{"compound": "IrPtSi2", "space_group": "Pmn2_1, no. 31", "method": "DFT (LDA)", "density of states within about 0.2 eV of the Fermi level [states/eV per atom]": 0.131}
{"compound": "MgZn6O7", "space_group": "Cm, no. 8", "method": "RPBE", "hole mass (harmonic mean over directions) [m_e]": 0.585}
{"compound": "Ta3B2Si", "space_group": "P-3m1, no. 164", "method": "PET-OMAD-S (machine-learned potential)", "lowest optical phonon at the zone centre (negative if imaginary) [cm⁻¹]": 82.57}
{"compound": "ordered Sn0.1Ge0.8Si0.1", "space_group": "Cm, no. 8", "method": "GFN1-xTB (tight binding)", "remark": "doubtful: the gap is so narrow that the bands may be crossed or inverted", "theoretical smallest direct gap [eV]": 0.260}
{"compound": "stannite Ag2ZnSnTe4", "method": "HSEsol", "theoretical band gap [eV]": 0.27}
{"compound": "gamma-calcium orthosilicate", "space_group": "Pnma, no. 62", "system": "+2% biaxial strain in the (100) plane, other dimensions held", "method": "DFT (PBEsol)", "mean distance to the nearest neighbour [Å]": 1.845, "shortest distance from Si to its first shell of neighbours [Å]": 1.647, "longest distance from Si to its first shell of neighbours [Å]": 1.672}
{"compound": "CdCl2-type NiCl2", "space_group": "R-3m", "system": "-3% biaxial strain in the (0001) plane", "method": "DFT (LDA)", "remark": "doubtful", "mean electron effective mass [m_e]": 1.35}
{"compound": "TaReAl10", "space_group": "P312, no. 149", "method": "PET-OMat-S (machine-learned potential)", "formation energy [eV/atom]": -0.19}
{"compound": "TiPtSi", "space_group": "F222", "method": "DFT (r2SCAN)", "remark": "doubtful: it includes the strain energy of another functional's geometry", "formation energy [eV/atom]": -0.58}
{"compound": "MgSn2O5", "space_group": "Cmcm", "method": "SevenNet-l3i5 (machine-learned potential)", "formation energy [eV/atom]": -1.88}
{"compound": "ZnSiAs2", "space_group": "I-42d", "system": "on the lattice of CdSiAs2", "method": "DFT (PBEsol)", "lowest optical phonon at the zone centre (negative if imaginary) [cm⁻¹]": 79.12}
{"compound": "willemite-II Si3N4", "space_group": "I-43d", "method": "WC", "theoretical band gap [eV]": 3.97, "experimental value": "Si3N4 (amorphous): band gap 5.0 eV (stoichiometric)"}
{"compound": "Cd3F2Br2Cl2", "space_group": "Fmmm", "system": "+2% uniaxial strain along [010]", "method": "optB86b-vdW", "theoretical smallest direct gap [eV]": 2.132}
{"compound": "Mg2Pb", "space_group": "Fm-3m", "system": "-2% uniaxial strain along [110]", "method": "PET-OMat-S (machine-learned potential)", "energy relative to the unstrained cell [meV/atom]": 1.712, "uniaxial stress, positive in tension [GPa]": -1.006}
{"compound": "gallium(III) antimonide (GaSb)", "method": "LAK", "volume [Å³/atom]": 30.6}
{"compound": "ReSTe", "system": "sheet, on the lattice of NbSTe", "method": "WC", "theoretical band gap [eV]": 0.00}
{"compound": "Mg6S2Se3Te", "space_group": "P3m1, no. 156", "method": "PET-OMAD-S+D3(BJ) (machine-learned potential)", "elastic constant C44 [GPa]": 10.93, "Poisson's ratio (Hill average)": 0.384, "longitudinal speed of sound in a polycrystal [km/s]": 4.570, "transverse speed of sound in a polycrystal [km/s]": 1.982, "elastic Debye temperature [K]": 227.6}
{"compound": "ordered Ge0.25Si0.75", "space_group": "Pmn2_1, no. 31", "system": "+1.5% biaxial strain in the (001) plane", "method": "DFT (LDA)", "volume [Å³/atom]": 20.7}
{"compound": "In2CO", "space_group": "R-3m, no. 166", "system": "-1.6% uniaxial strain along [0001]", "method": "DFT (PBE)", "mean transverse strain [%]": 0.351}
{"compound": "ordered In1.5Ga0.5O3", "space_group": "R3, no. 146", "system": "+2.4% uniaxial strain along [0001]", "method": "PET-MAD-S 1.6 (machine-learned potential)", "energy relative to the unstrained cell [meV/atom]": 4.075, "uniaxial stress, positive in tension [GPa]": 4.586}
{"compound": "Li3Al", "space_group": "I4/mmm", "method": "DFT (PBEsol)", "volume [Å³/atom]": 16.6}
{"compound": "Mg2GeHfO6", "space_group": "R3, no. 146", "method": "mBJ", "mean electron effective mass [m_e]": 0.61}
{"compound": "CuIn3As2Se2", "space_group": "P-4m2, no. 115", "system": "+3% uniaxial strain along [110]", "method": "DFT (PBEsol)", "lattice constant a [Å]": 4.264, "lattice constant c [Å]": 11.57, "density [g/cm³]": 5.653, "mean distance to the nearest neighbour [Å]": 2.549, "shortest distance from Se to its first shell of neighbours [Å]": 2.425, "longest distance from Se to its first shell of neighbours [Å]": 2.645}
{"compound": "sodalite-type magnesium monoxide", "system": "-1% biaxial strain in the (001) plane", "method": "rigid-ion Morse (force field)", "energy relative to the unstrained cell [meV/atom]": 1.698, "mean in-plane stress, positive in tension [GPa]": -1.826}